Computed values

DD-RSH-CAM gives a Ga substitutional on Zr in ordered PbZr<sub>0.5</sub>Ti<sub>0.5</sub>O<sub>3</sub> [R3m] a nearest-neighbour distance d<sub>NN</sub> of Ga (neighbour: O), charge +1 of 1.84 Å, a Δr(Ga) from the lattice site, q = +1 of 0.42 Å, a nearest-neighbour distance d<sub>NN</sub> of Ga (neighbour: O), charge -1 of 1.90 Å and a Δr(Ga) from the lattice site, q = -1 of 0.09 Å.
DD-RSH-CAM gives a Ga substitutional on Cu in Cu<sub>2</sub>O [Pn-3m] (remark: this charge state isn't settled) a nearest-neighbour distance d<sub>NN</sub> of Ga (neighbour: O), charge +1 of 1.88 Å, a Δr(Ga) from the lattice site, q = +1 of 0.66 Å, a nearest-neighbour distance d<sub>NN</sub> of Ga (neighbour: O), charge 0 of 1.97 Å and a Δr(Ga) from the lattice site, q = 0 of 0.60 Å.
DD-RSH-CAM gives a Ga substitutional on Be in wurtzite BeO [P6<sub>3</sub>mc] a nearest-neighbour distance d<sub>NN</sub> of Ga (neighbour: O), charge -5 of 2.02 Å and a Δr(Ga) from the lattice site, q = -5 of 0.40 Å.
DFT-HSE06 predicts that a Ga substitutional on Hf in ordered Hf<sub>0.5</sub>Zr<sub>0.5</sub>O<sub>2</sub> [P-1] (alloy with an ordered atomic arrangement) (remark: this charge state isn't settled) has a nearest-neighbour distance d<sub>NN</sub> of Ga (neighbour: O), charge +1 of 1.90 Å, a Δr(Ga) from the lattice site, q = +1 of 0.17 Å, a nearest-neighbour distance d<sub>NN</sub> of Ga (neighbour: O), charge -1 of 1.93 Å, a Δr(Ga) from the lattice site, q = -1 of 0.17 Å, a nearest-neighbour distance d<sub>NN</sub> of Ga (neighbour: O), charge -3 of 2.08 Å and a Δr(Ga) from the lattice site, q = -3 of 0.17 Å.